r²SCAN+rVV10 predicts that Na2As2SeS3 [P1] has a ΔEf of -0.70 eV/atom. HSE06 predicts that the yttrium niobium oxide YNbO4 [P2/c] has a ΔEf of -3.30 eV/atom. r²SCAN predicts that In2NbO5 [Pnma] has a ΔEf of -2.13 eV/atom. r²SCAN+U+rVV10 gives CdI2-type NiO2 a ΔEf of -0.67 eV/atom. r²SCAN predicts that NaLaMgWO6 [R3] has a ΔEf of -2.88 eV/atom. r²SCAN gives antiperovskite Ni3CdN a ΔEf of -0.10 eV/atom. r²SCAN gives LaThB4C4 [P4/m] a ΔEf of -0.49 eV/atom. r²SCAN+D4 predicts that VO(OH)2 [Cmcm] has a ΔEf of -1.83 eV/atom.